DFT results

Compound; Case; Method; Remark; Result
reaction MoO(PhEt)* → Mo(PhEt)* + O* on Mo(321) precovered with 13.2 O per nm²; 1.67 nm² cell, PhEt: ethylbenzene; RPBE//rev-vdW-DF2; "the layer has a lower arrangement that the search missed; the barrier may be too high, as the path starts above the reactants' lowest state"; E_TS − E_IS, with the adsorbed reactant as initial state 1.56 eV
Ir(hfac)(CO)₂* → Ir(CF₃C(O)CC(CF₃)O)(CO)₂* + H* on Ir(111) with 5.0 O atoms nm⁻² preadsorbed; 1.61 nm² cell, hfac: hexafluoroacetylacetonate; rev-vdW-DF2; "this method missed its lab check on clean surfaces' barriers; the barrier may be far too high, as the path may not begin at the reactant's lowest pose"; "E_TS − E_IS, with the adsorbed reactant as initial state 1.28 eV; E_TS − E(gas-phase reactant) -1.11 eV; ΔE_a,app (covered − clean), with gas-phase reference states 0.67 eV"
reaction Rh(CH2CHCHCH2)(Cp)* → Rh(cyclo[CCHCHCHCH])(CH2CHCHCH2)* + H* on Rh(211) precovered with 7.9 NH per nm²; cell cross-section 1.78 nm^2; RPBE//rev-vdW-DF2; the reactant is unbound in this method, so this means little; E_TS − E_IS, with the adsorbed reactant as initial state 2.50 eV
reaction Ru(C2H5)Cp(CO)2* → RuCp(CO)2* + C2H5* on Ru(10-15) precovered with 4.1 C2H5 per nm²; cell cross-section 1.69 nm^2; optB88-vdW//rev-vdW-DF2; the same calculation in rev-vdW-DF2 missed its lab check on clean surfaces' barriers; E_TS − E_IS, with the adsorbed reactant as initial state 0.62 eV
WO₂Cl₂* dissociation to WO₂Cl* + Cl* on the (112) face of Si-terminated tetragonal WSi₂ carrying 4.0 N(CH₃)₂ per nm²; cell cross-section 1.24 nm^2; optB88-vdW//rev-vdW-DF2; "the same calculation in rev-vdW-DF2 missed its lab check on clean surfaces' barriers; the surface itself rearranges; the layer rearranges into a higher form than its reference, and a lower one may exist; the saddle has no imaginary mode on a rigid slab"; E_TS − E_IS, with the adsorbed reactant as initial state 0.80 eV
reaction Ru(acac)2(CO)2* → Ru(acac)2(CO)* + CO* on Al-terminated RuAl(100) precovered with 14.9 Al per nm²; 1.61 nm² cell, acac: acetylacetonate; r2SCAN+rVV10//rev-vdW-DF2; "the same calculation in rev-vdW-DF2 missed its lab check on clean surfaces' barriers; the program warned about an electronic state; an adsorbed state may be short-lived; the layer is metastable"; E_TS − E_IS, with the adsorbed reactant as initial state 1.07 eV
CH₃CH₂CH₂C* → CH₃CH₂CHC* + H* on the Ni/Si-terminated NiSi(010) surface (lattice parameters b < a < c); -; rev-vdW-DF2; this method missed its lab check; E_TS − E_IS, with the adsorbed reactant as initial state 0.57 eV
F loss from NbF₅* to give NbF₄* and F* on the Si-terminated (101̄2) facet of NbSi₂ already carrying 7.8 Cl adatoms per nm²; cell cross-section 1.53 nm^2; RPBE//rev-vdW-DF2; "the surface itself rearranges; the layer rearranges into a lower form than its reference; the layer has a lower arrangement that the search missed; counts from the reactant's rearranged layer; the reactant is unbound in this method, so this means little"; E_TS − E_IS, with the adsorbed reactant as initial state 1.00 eV
reaction Co(Me-amd)2* → Co(CH3NC(CH3)NCH2)(Me-amd)* + H* on Co/Si-terminated CoSi(100) precovered with 10.2 H per nm²; 1.56 nm² cell, Me-amd: N,N'-dimethylacetamidinate; rev-vdW-DF2; "this method missed its lab check on clean surfaces' barriers; the barrier may be far too high, as the path may not begin at the reactant's lowest pose"; E_TS − E_IS, with the adsorbed reactant as initial state 1.88 eV
the reaction SiH3N(CH3)2* → N(CH3)2* + SiH3* on Si-terminated Mo3Si(110) precovered with 8.9 Si per nm²; 1.35 nm² cell; optB88-vdW//rev-vdW-DF2; the same calculation in rev-vdW-DF2 missed its lab check on clean surfaces' barriers; "E_TS − E_IS, with the adsorbed reactant as initial state 0.18 eV; E_TS − E(gas-phase reactant) -0.74 eV"
the reaction H2* → 2 H* on Al/Co-terminated CoAl(110) precovered with 3.3 N(CH3)2 per nm²; 0.91 nm² cell; rev-vdW-DF2; "this method missed its lab check on clean surfaces' barriers; the saddle is mainly another motion than the bond's breaking"; "E_TS − E_IS, with the adsorbed reactant as initial state 0.12 eV; reverse barrier referenced to the products adsorbed separately 1.52 eV; E_TS − E(gas-phase reactant) 0.03 eV"
AlCl₂I* → AlCl₂* + I* on Al/Cu-terminated η2-CuAl(001) (axes b < c < a); -; optB88-vdW//rev-vdW-DF2; the same calculation in rev-vdW-DF2 missed its lab check; "E_TS − E_IS, with the adsorbed reactant as initial state 0.36 eV; E_TS − E(gas-phase reactant) -2.03 eV"